{"compound": "monoclinic Ag4Ge2MnS7", "space_group": "Cc", "method": "r2SCAN", "mean Ag Bader volume [Å3]": 21.8, "mean Mn Bader volume [Å3]": 14.1, "mean Ge Bader volume [Å3]": 13.2, "mean S Bader volume [Å3]": 26.0}
{"compound": "orthorhombic AuBaScSe3", "space_group": "Cmcm", "method": "r2SCAN+rVV10 shifted to the HSE06 gap", "calculated blueshift of the absorption onset from the bandgap [eV]": 0.17, "optical absorption edge at 10 μm⁻¹ (direct transitions only) [eV]": 2.71, "589 nm absorption coefficient due to k-conserving transitions [per μm]": 1.8, "photovoltaic efficiency limit of a 0.5 μm film from direct optical transitions [%]": 21.8}
{"compound": "tetragonal Ir6MnTi", "space_group": "P4/mmm", "method": "r2SCAN", "cell volume per atom [Å³ per atom]": 14.1}
{"compound": "orthorhombic Au6Mg5Ni", "space_group": "Immm", "method": "r2SCAN", "Ni 3d electron count per atom (filled states)": 9.0, "centre of gravity of the occupied Ni 3d states with respect to the Fermi energy [eV]": -1.04, "Au 5d electron count per atom (filled states)": 9.8, "centre of gravity of the occupied Au 5d states with respect to the Fermi energy [eV]": -5.03}
{"compound": "tetragonal Ga2La2Sn", "space_group": "P4/mbm", "method": "r2SCAN", "small-sphere absorption in water over the 400–700 nm range [μm²/μm³]": 14, "small-sphere absorption in water over the 700–1350 nm range [μm²/μm³]": 4.5}
{"compound": "orthorhombic LiMnO4Pb", "space_group": "Imma", "method": "HSE06", "magnitude of the largest Mn magnetic moment within atomic spheres [Bohr magnetons]": 3.38}
{"compound": "MnInCrO4", "space_group": "Imma", "method": "r2SCAN+U", "distance between the nearest chromium and oxygen atoms [Å]": 2.01, "distance between the nearest manganese and oxygen atoms [Å]": 2.04, "distance between the nearest indium and oxygen atoms [Å]": 2.15}
{"compound": "monoclinic C5H5N5O", "space_group": "P2_1/c", "method": "r2SCAN+rVV10 shifted to the HSE06 gap", "optical absorption edge at 1 μm⁻¹ (direct transitions only) [eV]": 4.35, "calculated blueshift of the absorption onset from the bandgap [eV]": 0.02, "optical absorption edge at 10 μm⁻¹ (direct transitions only) [eV]": 4.43, "589 nm absorption coefficient due to k-conserving transitions [per μm]": 0.00, "photovoltaic efficiency limit of a 0.5 μm film from direct optical transitions [%]": 0.0}
{"compound": "monoclinic Mn2S4Tl", "space_group": "P2/m", "method": "r2SCAN", "density of states at the Fermi energy including spin-orbit interaction [per eV per atom]": 0.40}
{"compound": "Y3NiGa2Al3", "space_group": "P-62m", "method": "r2SCAN", "reflectivity at 450 nm [%]": 49, "reflectivity at 550 nm [%]": 51, "reflectivity at 633 nm [%]": 52, "reflectivity at 650 nm [%]": 52}
{"compound": "orthorhombic GaS5Sr2Zr", "space_group": "Cmc2_1", "method": "r2SCAN", "distance between the nearest gallium and sulfur atoms [Å]": 2.22, "distance between the nearest zirconium and sulfur atoms [Å]": 2.48, "distance between the nearest strontium and sulfur atoms [Å]": 2.98}
{"compound": "orthorhombic CuSeY2", "space_group": "Cmcm", "method": "r2SCAN", "shear modulus of elasticity [GPa]": 35.9, "E [GPa]": 93.3, "Poisson's ratio (μ)": 0.30, "density [g/cm³]": 5.78, "bulk modulus −V(∂P/∂V) [GPa]": 77.2, "universal anisotropy index (5G_V/GR + KV/KR − 6)": 1.2}